Compound; System; Functional; Remark; Result
Mo(CH2CHCHCH2)3* → Mo(CH2CHCHCH2)2(CH2CHCCH2)* + H* on Mo(110) precovered with 11.4 O/nm²; simulation cell of 1.75 nm² in the surface plane; rev-vdW-DF2; "this method missed its lab check on clean surfaces' barriers; the layer has a lower arrangement that the search missed; the barrier may be far too high, as the path may not begin at the reactant's lowest pose; the layer rearranges into a higher form than its reference, and a lower one may exist"; E_a from the adsorbed reactant 1.38 eV
H2* dissociation to 2 H* on Rh(211) pre-covered with 5.6 Cl atoms/nm²; simulation cell of 1.07 nm² in the surface plane; optB88-vdW//rev-vdW-DF2; the same calculation in rev-vdW-DF2 missed its lab check on clean surfaces' barriers; "E_a from the adsorbed reactant 0.05 eV; reverse barrier height, E_b,rev, from products at infinite separation on the surface 0.51 eV; transition-state level on the energy profile, with the gas-phase reactant as zero -0.17 eV; ΔE_TS relative to the clean surface (gas-phase reference for both) 0.33 eV"
reaction Zr(MeCp)(CH3)* → Zr(MeCp)* + CH3* on Al-terminated D023-ZrAl3(110); -; optB88-vdW//rev-vdW-DF2; the same calculation in rev-vdW-DF2 missed its lab check; E_a from the adsorbed reactant 0.49 eV
surface reaction Ni(cyclo[C(CHCH3)CHCHCHCH])(ads) → Ni(ads) + cyclo[C(CHCH3)CHCHCHCH](ads) on NiAl(100) (Al termination); -; rev-vdW-DF2; "this method missed its lab check; the saddle is mainly another motion than the bond's breaking"; E_a from the adsorbed reactant 0.61 eV
reaction Ru(acac)2(CO)2* → Ru(CH3C(O)CC(CH3)O)(acac)(CO)2* + H* on Al-terminated RuAl(100); acac: acetylacetonate; RPBE//rev-vdW-DF2; the barrier may be far too high, as the path may not begin at the reactant's lowest pose; E_a from the adsorbed reactant 1.65 eV
the reaction cyclo[CH2CH2CHCHCH]* → CpH* + H* on Mo/Si-terminated tetragonal MoSi2(110); -; RPBE//rev-vdW-DF2; -; E_a from the adsorbed reactant 0.50 eV
reaction Al(iPr-amd)(C2H5)2* → Al(iPr-amd)(C2H5)* + C2H5* on Al/Cu-terminated θ-CuAl2(101); iPr-amd: N,N'-diisopropylacetamidinate; optB88-vdW//rev-vdW-DF2; the same calculation in rev-vdW-DF2 missed its lab check; "E_a from the adsorbed reactant 0.48 eV; transition-state level on the energy profile, with the gas-phase reactant as zero -0.77 eV"
reaction Co(iPr-dad)2* → Co(iPr-dad)* + iPr-dad* on Co/Si-terminated CoSi(100) precovered with 3.8 I per nm²; 1.56 nm² cell, iPr-dad: 1,4-diisopropyl-1,4-diazabutadiene; rev-vdW-DF2; "this method missed its lab check on clean surfaces' barriers; the barrier may be too high, as the path starts above the reactants' lowest state; the search may have missed a lower arrangement of the layer; a lower path may have been missed; DFT didn't follow the whole path"; E_a from the adsorbed reactant 1.47 eV